We ran r²SCAN+rVV10 on cubic In2ZnS4 in Fd-3m and found that its hole effective mass in the heaviest direction is 1.53 m₀, its energy separation to the next band at the valence band maximum is 0.50 eV, its minimum energy separation to the next conduction band for states near the CBM is 0.07 eV, its closest approach in energy of the top valence band to the next lower band around the VBM is 0.00 eV and its larger of the average electron and hole effective masses is 1.53 m₀. We ran DFT-r2SCAN on NiCaAsH2 in P63/mmc and found that its mass density is 4.89 g/cm^3, its formation energy with respect to competing phases is -28 meV per atom, its cohesion energy is 3.47 eV atom⁻¹ and its total DOS at the Fermi energy is 0.20 per eV per atom. We ran DFT-r2SCAN on Ga3PdLa12 in Im-3m and found that its mass density is 6.90 g/cm^3, its formation energy with respect to competing phases is 120 meV per atom, its cohesion energy is 4.01 eV atom⁻¹ and its total DOS at the Fermi energy is 1.15 per eV per atom. When ordered Sn0.5Ge0.5F3 in P3 is calculated with DFT-r2SCAN, the cell volume per atom is 14.5 Å3/atom.